DFT results

PBEsol predicts that NbMo$_{6}$ intermetallic in R$\bar{3}$ has a C$_{33}$ of 399.4 GPa, a C$_{44}$ of 137.8 GPa, a ν (Hill average) of 0.305, a longitudinal wave speed c$_{L}$ in a polycrystal of 6.460 km s⁻¹, an aggregate shear-wave velocity V$_{S}$ of 3.420 km s⁻¹ and a Θ$_{D}$ (elastic) of 455.5 K. MS-PBEl predicts that S substituting for Se (site 1 of 3) in Cr7Se8 in C2/m (1 in 16) has an electronic DOS in a window of about ±0.4 eV centered on the Fermi energy of 0.494 states/eV per atom, a spin polarisation near the Fermi level of 5.33 %, a total magnetic moment per cell of 7.36 Bohr magnetons and a maximum local spin moment of 3.411 Bohr magnetons. rVV10 predicts that a 2D slab of nickel tantalum fluoride (NiTa$_{2}$F$_{12}$) in P$\bar{1}$ (1 layer) has a maximum local spin moment of 1.719 Bohr magnetons. r²SCAN predicts that a zinc-for-tin substitution (ZnSn) in strontium tin oxide (Sr$_{2}$SnO$_{4}$) in P4$_{2}$/ncm (1 in 4) has a total magnetic moment per cell of 1.999 Bohr magnetons and a maximum local spin moment of 0.378 Bohr magnetons. r2SCAN+D3(BJ)-ATM predicts that a neutral native Os interstitial in La6OsI10 in #2 (34-site supercell) has a total magnetic moment per cell of 2 Bohr magnetons and a maximum local spin moment of 0.156 Bohr magnetons. HSE06 predicts that an arsenic-for-nitrogen substitution (As$_\text{N}$) in rubidium vanadium nitride (RbVN$_{2}$) in Fd$\bar{3}$m (1 in 16) has a calculated largest gap near E$_{F}$ of 0.818 eV and a calculated HOMO-LUMO energy gap ΔE$_{HL}$ of 0.818 eV. HSE06 predicts that the (100) surface of Pt8Ni in I4/mmm (16.5 Å film) has a magnetization M of 0.47 μB/atom. HSEsol predicts that the (11-20) surface of LiSn3BiTe5 in R3m (6.6 Å film) has an ionization energy of 4.99 eV. PBEsol gives a copper-for-iridium substitution (CuIr) in Y$_{5}$Ir$_{2}$ intermetallic in P$\bar{1}$ (1 in 8) an electronic DOS in a window of about ±0.4 eV centered on the Fermi energy of 1.040 states/eV per atom. r²SCAN predicts that Y$_{2}$CrCo$_{2}$Al intermetallic in C2/m has an electronic DOS in a window of about ±0.4 eV centered on the Fermi energy of 0.832 states/eV per atom, a spin polarisation near the Fermi level of -19.68 % and a maximum local spin moment of 2.736 Bohr magnetons. SevenNet-0 (machine-learned potential) gives the (100) surface plane of Mg$_{5}$In intermetallic in Amm2 (9.7 Å film) a specific surface energy of 0.54 J m-2. LDA predicts that the (001) surface plane of lanthanum arsenide (LaAs$_{2}$) in P2$_{1}$/c (20.3 Å film) has an ionization energy of 3.61 eV. r2SCAN+SOC gives La$_{2}$PdCu$_{3}$ intermetallic in Fmmm an electronic DOS in a window of about ±0.4 eV centered on the Fermi energy of 0.593 states/eV per atom. SevenNet-0 (machine-learned potential) gives HfNbAu in P4/nmm a C$_{11}$ of 151.9 GPa, a C$_{12}$ of 109.5 GPa, a C$_{13}$ of 112.7 GPa, a C$_{33}$ of 176.5 GPa and a C$_{44}$ of 11.97 GPa. PBEsol gives the (010) surface plane of Au$_{4}$Cu$_{2}$Zn$_{3}$ intermetallic in C2/m (7.6 Å film) a specific surface energy of 1.36 J m-2. r2SCAN+SOC gives the (110) surface plane of ZrPtZn$_{2}$ intermetallic in F$\bar{4}$3m (6.7 Å film) an electronic DOS in a window of about ±0.2 eV centered on the Fermi energy of 0.712 states/eV per atom. HSE06 gives a (100)-oriented film of Ir$_{4}$Al intermetallic (about 9 Å thick ({310} on the underlying cubic axes)) a work function of 4.79 eV. LDA gives the (110) surface of Ca4YIn5 in P4/mmm (5.4 Å film) a work function of 3.42 eV. r²SCAN gives the neutral phosphorus vacancy (VP) (site 4 of 6) in ordered GaP$_{0.75}$As$_{0.25}$ in Pm (32-atom cell) an average outward displacement of the defect's nearest neighbors of -0.094 Å and a largest displacement magnitude among host-lattice atoms of 0.276 Å. sX-LDA predicts that the (11$\bar{2}$0) surface plane of actinium thallium selenide (AcTlSe$_{2}$) in R$\bar{3}$m (6.8 Å film) has an ionization energy of 4.27 eV. PET-OMat-S (machine-learned potential) gives Hf$_{2}$NiAg$_{3}$ intermetallic in P4mm a G$_{VRH}$ of 40.95 GPa, a polycrystalline Young's modulus (Hill) of 110.9 GPa, a C$_{11}$ of 149.7 GPa, a C$_{12}$ of 129.4 GPa, a C$_{13}$ of 97.81 GPa and a C$_{33}$ of 196.9 GPa. HSE06 predicts that the (010) surface of AgTeI in C2/m (6.3 Å film) (remark: doubtful: a missing or small moment may come from starting with too little spin, or none) has a work function of 5.68 eV. PBEsol predicts that NbW2Ta in Immm has a volume per atom of 16.5 Å³ per atom. r2SCAN+SOC predicts that the (100) surface plane of YPtAg$_{2}$ intermetallic in I4/mmm (8.0 Å film) has a work function of 3.84 eV.